DFT results

The neutral point defect V_Mg in Mg5Te4S in I-4 was studied in r²SCAN+rVV10, where its change of the net moment by a vacancy equals 2 μB.